Sc₂B₃N₅ (R3m) by PET-OMAD-S (machine-learned potential) (remark: without LO-TO splitting) -> top optical phonon 1142 cm⁻¹